{"compound": "B2 TcV(110) surface", "system": "t_film = 10.6 Å", "method": "HSE06", "N(E) within ~0.2 eV of EF [states/eV per atom]": 0.459}
{"compound": "Pd3InSn2", "space_group": "Cmcm", "system": "(100) surface, 12.2 Å film", "method": "SOGGA", "N(E) within ~0.2 eV of EF [states/eV per atom]": 0.494}
{"compound": "intermetallic PdAuIn4(101) surface", "space_group": "P4/mmm, #123", "system": "t_film = 3.7 Å", "method": "vdW-DF3-opt2", "remark": "doubtful", "N(E) within ~0.2 eV of EF [states/eV per atom]": 0.546}
{"compound": "intermetallic CaAg2Zn2(100) surface", "space_group": "I4/mmm, #139", "system": "t_film = 8.2 Å", "method": "r2SCAN", "remark": "doubtful", "N(E) within ~0.2 eV of EF [states/eV per atom]": 0.449}
{"compound": "plutonium iridium silicide (PuIr2Si2)", "space_group": "P4/nmm, #129", "system": "(100)-oriented surface, t_film = 4.1 Å", "method": "optB86b-vdW+SOC", "remark": "not the ground state", "N(E) within ~0.2 eV of EF [states/eV per atom]": 1.754, "maximum spin magnetic moment on a single atom [μ_B]": 4.678, "maximum absolute site-resolved orbital moment m_orb [μ_B]": 2.727}
{"compound": "tin germanide (SnGe2)", "space_group": "Imma, #74", "method": "PBEsol", "N(E) within ~0.2 eV of EF [states/eV per atom]": 0.096}
{"compound": "Sc4ZrPd5", "space_group": "P4/mmm", "system": "(110) surface, 6.8 Å film", "method": "PBEsol", "N(E) within ~0.2 eV of EF [states/eV per atom]": 0.797}
{"compound": "Nb4TaSe2S2(001) surface", "space_group": "C2/m, #12", "system": "t_film = 20.8 Å", "method": "BEEF-vdW", "N(E) within ~0.2 eV of EF [states/eV per atom]": 0.505}
{"compound": "MoVTe4", "space_group": "Cm", "method": "HSE06+D3(BJ)", "N(E) within ~0.2 eV of EF [states/eV per atom]": 0.307}
{"compound": "MgYSc2Zn4", "space_group": "R-3m", "method": "HSE06", "N(E) within ~0.2 eV of EF [states/eV per atom]": 0.516}
{"compound": "MnRh2Sb", "space_group": "I4/mmm", "system": "(100) surface, 8.2 Å film", "method": "r2SCAN+rVV10", "N(E) within ~0.2 eV of EF [states/eV per atom]": 0.497, "spin polarisation of the electronic states near the Fermi level [%]": 20.02, "maximum spin magnetic moment on a single atom [μ_B]": 4.452}
{"compound": "indium germanide (In5Ge)", "system": "thin (010)-oriented layer, thickness ~8 Å, Al replacing the outermost In atoms", "method": "SG4", "N(E) within ~0.2 eV of EF [states/eV per atom]": 0.498}
{"compound": "intermetallic Ru5Pt4(001) surface", "space_group": "I4/mmm, #139", "system": "t_film = 5.7 Å", "method": "LDA", "N(E) within ~0.2 eV of EF [states/eV per atom]": 1.214}
{"compound": "Ti3WAl2C2", "space_group": "P3m1", "system": "(11-20) surface, 7.5 Å film", "method": "HSE03", "N(E) within ~0.2 eV of EF [states/eV per atom]": 0.420}
{"compound": "Hf2Te3", "space_group": "R-3", "system": "(10-10) surface, 7.9 Å film", "method": "PBEsol", "N(E) within ~0.2 eV of EF [states/eV per atom]": 0.470}
{"compound": "Mo2CoB2", "space_group": "Immm", "method": "r2SCAN+rVV10", "N(E) within ~0.2 eV of EF [states/eV per atom]": 0.516}